Computed values

## Hf(NH)Br4 adsorbed on Hf/N-terminated HfN(100)
rev-vdW-DF2 results
length of the N–H bond in the adsorbed state: 1.02 angstrom